{"formula": "the gas-phase reaction BCl2(StBu) → BCl2 + StBu", "xc": "PBE0-D3(BJ)", "initial-state B-S bond length for the ligand that is lost [angstrom]": 1.774, "Σ(Wiberg-Mayer bond orders) to the leaving ligand": 1.37, "relaxed force constant of the bond that breaks [N/m]": 352, "q_Bader(leaving ligand) in the reactant [e]": -0.52, "vertical electronic dissociation energy (unrelaxed fragments) [kJ mol⁻¹]": 440}